First-principles data

At the HSE06 level, the (110) surface of Zr4VCN4 in I4mm (6.8 Å film) shows a magnetic moment of 0.17 μB per atom. According to r²SCAN-L, Co3Pt5 in P4/mmm has a density of states within about 0.4 eV of the Fermi level of 0.974 states/eV per atom, a spin polarisation near the Fermi level of -52.20 % and a largest spin moment on one atom of 2.045 μB.